antipolar Pbca HfO<sub>2</sub> (100) slab in vacuum (7 cation layers), indices based on a 10.0 × 5.2 × 5.0 Å unit cell, bare surfaces by r²SCAN+rVV10 (remark: this method missed its lab check) → change from the bulk in the spacing between cation layers 1 and 2 (counted from the face with the higher vacuum level) -1.9 %, change from the bulk in the spacing between cation layers 2 and 3 (counted from the face with the higher vacuum level) 12.6 %, change from the bulk in the spacing between cation layers 3 and 4 (counted from the face with the higher vacuum level) -0.4 %, change from the bulk in the spacing between cation layers 4 and 5 (counted from the face with the higher vacuum level) 0.1 %, change from the bulk in the spacing between cation layers 5 and 6 (counted from the face with the higher vacuum level) 0.2 %, change from the bulk in the spacing between cation layers 6 and 7 (counted from the face with the higher vacuum level) -2.2 %
free-standing wz-ZnO(0001) (bulk space group P6_3mc, thickness of 6 cation layers), (2×2) surface cell, OH⁻ on the positive face and H⁺ on the negative face, 2 of each added per 36 Å² by r²SCAN+rVV10 (remark: not checked against measurements) → change from the bulk in the spacing between cation layers 1 and 2 (counted from the polarization's positive face) 0.9 %, change from the bulk in the spacing between cation layers 2 and 3 (counted from the polarization's positive face) 0.1 %, change from the bulk in the spacing between cation layers 3 and 4 (counted from the polarization's positive face) 0.4 %, change from the bulk in the spacing between cation layers 4 and 5 (counted from the polarization's positive face) 0.3 %, change from the bulk in the spacing between cation layers 5 and 6 (counted from the polarization's positive face) 0.6 %